DFT results

the gas-phase reaction Hf(NMe2)3(NEt2) → HfH(NMe2)3 + EtN=CHMe by transition-state theory on ωB97M-V//PBE0-D3(BJ) (remark: not checked against measurements; the saddle lies below the separated products) -> log10 of the high-pressure-limit rate constant in s⁻¹ at 200 °C -4.6, log10 of the high-pressure-limit rate constant in s⁻¹ at 300 °C -1.5, log10 of the high-pressure-limit rate constant in s⁻¹ at 400 °C 0.7
amorphous HfO₂ with 6.7 OH/nm², reaction Ru(tmm)(CO)3 → Ru(tmm)(CO)2* + CO (Ru(tmm)(CO)3 = tricarbonyl(trimethylenemethane)ruthenium) at a full inhibitor layer of butanethiol (bound by BuSH + OH* → C4H9S* + H2O; 3.3 per nm²), A = 1.19 nm², P = 10 Pa by transition-state theory on rev-vdW-DF2//r²SCAN+rVV10 (remark: not checked against measurements; a structure isn't fully relaxed; from a constrained structure, not a true saddle; one patch of a glass that a learned potential made; the final products' energy is unknown; with estimated vibrations) -> log10 of the net rate per site in s⁻¹ at 150 °C, ignoring competing reactions -40.9, log10 of the net rate per site in s⁻¹ at 250 °C, ignoring competing reactions -33.2, log10 of the net rate per site in s⁻¹ at 350 °C, ignoring competing reactions -27.9
Hf(MeCp)2Me(OMe) adsorbed on α-cristobalite SiO2(101) with 4.9 single silanols per nm², not dissociated, surface concentration 0.61E14 cm-2 by r²SCAN+rVV10 -> net atoms-in-molecules (Bader) charge on the adsorbate 0.07 e, vacuum-level change caused by the adsorbate -0.44 eV
the aqueous reaction HF + GeCl2(OH)(OGeH3) → GeH3(OH) + GeFCl2(OH), undissociated molecules at 1 mol/L in pure water, no explicit solvent by LC-ωPBE-D3(BJ)/SMD//B3LYP-D4 (remark: checked against only a few measurements; the continuum hydrates HF too weakly) -> Gibbs free energy change for the reaction at 25 °C -8.3 kJ/mol
gaseous Ti(NMe2), name: (dimethylamido)titanium by ωB97M-V//ωB97X-D3(BJ) (remark: a ground state's spin is unsure) -> contribution of titanium 4s atomic orbitals to the molecular orbital that loses an electron on vertical ionization 83 %, contribution of titanium 3d atomic orbitals to the molecular orbital that loses an electron on vertical ionization 9 %, fraction of the vertically ionized orbital outside the occupied free-atom shells 7 %, rms radius of the hole orbital for vertical ionization 2.0 Å
wurtzite Al0.67Sc0.33N with Hf on 12.5% of the cation sites and compensating vacancies on 4.17% of the cation sites, stress-free, one quasi-random Al24Sc16Hf6N48 cell by HSE06 on r²SCAN+rVV10 geometries (remark: this method missed its lab check) -> theoretical electronic band gap (counting any defect levels) 3.4 eV
water molecule taken up intact or as two OH groups by an amorphous oxide of indium, gallium and zinc in the atomic ratio 4:1:1, at a site beside a void where it rests at charge 0 as two hydroxyls, with O bonded to In at 2.17 Å, In at 2.22 Å, In at 2.26 Å, and O bonded to In at 2.24 Å, In at 2.24 Å by DFT-r2SCAN (remark: a learned potential made the glass; not checked against measurements, and a related check on crystals missed; one site in one model; includes a lasting rearrangement of the glass) -> relative energy of the two-OH form (intact molecule taken as zero) -0.40 eV
Si–N acid hydrolysis with H₃O⁺(aq) at Si(OH)₂-NH in cyclo-Si(OH)₂NH(SiH₂NH)₂ (Si3N4 cluster model), explicit solvation by 3 further H2O, 1 mol dm⁻³ etchant, by an associative mechanism by LC-ωPBE-D3(BJ)/SMD//B3LYP-D4 (remark: this method missed its lab check; the change with temperature is unreliable; ωB97M-V's Si-N barriers are far below those from measured etch rates) -> log₁₀(k_TST/s⁻¹) per bond (80 °C, [etchant] = 1 M) 4.3, log₁₀(k_TST/s⁻¹) per bond (160 °C, [etchant] = 1 M) 3.7